r²SCAN predicts that K2PbO3 in Cmc21 has a shear modulus G of 19.1 GPa, a Young's modulus E of 50.2 GPa, a Poisson ratio of 0.31, a mass per unit volume of 4.98 g/cc, a bulk modulus −V(∂P/∂V) of 43.5 GPa and an elastic anisotropy (universal index) of 1.5.

HSE06 predicts that KMnH2BP2O9 in P21/c has a calculated bandgap energy of 5.68 eV.

r²SCAN predicts that ZnBeSe<sub>2</sub> in Cm, No. 8 has a Be–Se nearest-neighbor distance of 2.22 Å and a Zn–Se nearest-neighbor distance of 2.41 Å.

r²SCAN gives TiRh<sub>2</sub>Zn in P4/mmm, No. 123 a number of 3d electrons per titanium atom in filled states of 2.8, a titanium 3d band centre (filled states only, Fermi level at zero) of -3.05 eV, a number of 4d electrons per rhodium atom in filled states of 8.5, a rhodium 4d band centre (filled states only, Fermi level at zero) of -3.12 eV, a number of 3d electrons per zinc atom in filled states of 9.9 and a zinc 3d band centre (filled states only, Fermi level at zero) of -7.37 eV.